Computed values

Q: What does PBE0 give for LiBiO2 (space group P21/m)?
A: The theoretical smallest direct gap is 4.180 eV.

Task: estimate the DFT-PBEsol result for HfTi2P4 (space group Immm).
Answer: theoretical band gap 0.00 eV